First-principles data

SiTe8Se7O32 (P1) by r2SCANh => total magnetic moment per atom 0.0 μB/atom
Sb4Te3Se3 (R3m) by rev-vdW-DF2 => total magnetic moment per atom 0.0 μB/atom
PbGeTeO6 (P312) by r2SCAN+rVV10 => total magnetic moment per atom 0.0 μB/atom
Sc3CoRu2 (Cmmm) by r2SCAN => total magnetic moment per atom 0.0 μB/atom
VMo5B4 (P4/m) by r2SCAN => total magnetic moment per atom 0.0 μB/atom
GdRhTe (F-43m) by r2SCAN+rVV10 => total magnetic moment per atom 2.3 μB/atom
luzonite-type Ga3AlAs4 by r2SCAN+rVV10 => total magnetic moment per atom 0.0 μB/atom
Sc6Se5 (C2/m) by r2SCAN+rVV10 => total magnetic moment per atom 0.0 μB/atom
orthorhombic silver thiogallate by r2SCAN => total magnetic moment per atom 0.0 μB/atom
FeNb2O6 (Pbcn) by r2SCAN (remark: the magnetic order is undecided) => total magnetic moment per atom 0.4 μB/atom
SrCd2P2 (P-3m1) by r2SCAN => total magnetic moment per atom 0.0 μB/atom
NaGa(SeO4)2 (C2/m) by r2SCAN+rVV10 => total magnetic moment per atom 0.0 μB/atom
pyrochlore Lu2Zr2O7 (Fd-3m) by HSE06 => total magnetic moment per atom 0.0 μB/atom
Lu3Tl (P6_3/mmc) by r2SCAN (remark: the magnetic order is undecided) => total magnetic moment per atom 0.4 μB/atom
CuZnGaSe3 (C222) by r2SCAN => total magnetic moment per atom 0.0 μB/atom
Mg4Te3Se (P-4m2) by r2SCAN+rVV10 => total magnetic moment per atom 0.0 μB/atom
Au2PbSb (P-6m2) by r2SCAN => total magnetic moment per atom 0.0 μB/atom
orthorhombic iodine by r2SCAN+rVV10 => total magnetic moment per atom 0.0 μB/atom
MgAsS3 (C2/m) by r2SCAN+rVV10 => total magnetic moment per atom 0.0 μB/atom
Tb2PtCu (Pmc2_1) by r2SCAN (remark: 4f moments left out) => total magnetic moment per atom 0.0 μB/atom
Cs2HgTe (Fm-3m) by r2SCANh => total magnetic moment per atom 0.0 μB/atom
Hg3BeTe4 (P-43m) by r2SCANh => total magnetic moment per atom 0.0 μB/atom
α-Ti (P63/mmc) by PBEsol => total magnetic moment per atom 0.0 μB/atom
La16Bi16O47S (P1) by B3LYP => total magnetic moment per atom 0.0 μB/atom